DFT results

PBEsol ΔSCF on r2SCAN+rVV10 geometries predicts that a surface Mo atom (bonded to 2 O and 10 Mo, and to Zn of the adsorbate; 1.1 Å below the adsorbate-free surface's top heavy atom) beside intact adsorbed ZnEt2 on Mo(110) surface with a 1/2 ML (2×1) oxygen overlayer in threefold sites (adsorbed at an areal density of 0.89/nm²) (remark: its lab check passed, but had no case like this; at best metastable, as a reacted form is lower) has a core-level Mo 3d5/2 binding energy (from the Fermi level, calibrated to one measured line) of 228.19 eV and a core-level Mo 3d5/2 binding-energy shift (relative to the substrate's own line) of 0.29 eV.